DFT results

compound & symmetry & system & method & result \\
\hline
Ti3N2 (0001) & R-3c, #167 & film thickness 7.2 Å & PET-OMat-S (machine-learned potential) & surface energy σ 2.6 J m⁻² \\
AgAl3 & C2/m, #12 & - & PET-OMat-S (machine-learned potential) & volume 17 A^3/atom \\